DFT-r2SCAN gives BaMgPd2 (space group R-3m, #166) a free-carrier plasma frequency of 4.20 eV, an rms Fermi velocity ⟨v_F²⟩^(1/2) of 6.66 ×10⁵ m/s, a ρλ of 19.4 ×10⁻¹⁶ Ω m², a ħω_p,min of 2.98 eV, a largest principal plasma frequency of 4.70 eV and a figure of merit ρλ along the optimal transport axis of 16.0 ×10⁻¹⁶ Ω m². DFT-r2SCAN gives NbRu2Cu (space group P4/mmm) a free-carrier plasma frequency of 5.42 eV, an rms Fermi velocity ⟨v_F²⟩^(1/2) of 4.21 ×10⁵ m/s, a ρλ of 8.38 ×10⁻¹⁶ Ω m², a ħω_p,min of 4.72 eV, a largest principal plasma frequency of 5.73 eV and a figure of merit ρλ along the optimal transport axis of 7.29 ×10⁻¹⁶ Ω m². DFT-r2SCAN predicts that Ni4RhY (space group Cmmm, #65) has a free-carrier plasma frequency of 4.01 eV, an rms Fermi velocity ⟨v_F²⟩^(1/2) of 3.16 ×10⁵ m/s, a ρλ of 11.1 ×10⁻¹⁶ Ω m², a ħω_p,min of 3.73 eV, a largest principal plasma frequency of 4.30 eV and a figure of merit ρλ along the optimal transport axis of 9.51 ×10⁻¹⁶ Ω m². r²SCAN+rVV10 gives As3Ba2Cu2 (space group Cmcm, #63) a free-carrier plasma frequency of 2.23 eV, an rms Fermi velocity ⟨v_F²⟩^(1/2) of 4.55 ×10⁵ m/s, a ρλ of 46.5 ×10⁻¹⁶ Ω m², a ħω_p,min of 0.92 eV, a largest principal plasma frequency of 3.17 eV and a figure of merit ρλ along the optimal transport axis of 24.4 ×10⁻¹⁶ Ω m².